amorphous HfO2 with 6.7 OH per nm², reaction [C7H5O2]* + Hf(NMe2)4 → NMe2* + [C7H5O2]Hf(NMe2)3* (Hf(NMe2)4 = tetrakis(dimethylamido)hafnium) at a full inhibitor layer of benzoic acid (bound by PhCOOH + OH* → C7H5O2* + H2O; 5.0 per nm²), less one molecule per cell,, 1.19 nm² cell
functional: optB88-vdW//r2SCAN+rVV10
remark: not checked against measurements; from a constrained structure, not a true saddle; one patch of a glass that a learned potential made
energy of the transition state with respect to the separated reactants: 2.67 eV
ETS − EIS, with the adsorbed state as initial state (IS): 3.67 eV

bare (100) face of TiN, reaction MoCl5 → MoCl4* + Cl* at a full inhibitor layer of CF3C2H4SH (bound by CF3C2H4SH → C3H4SF3* + ½ H2; 5.6 per nm²), less one molecule per cell,, A = 1.78 nm² per cell
functional: r2SCAN+rVV10
qB(reacting Ti, TS) from Bader charge analysis: 1.95 e
qB(reacting Mo, TS) from Bader charge analysis: 1.87 e
qB(reacting Cl, TS) from Bader charge analysis: -0.69 e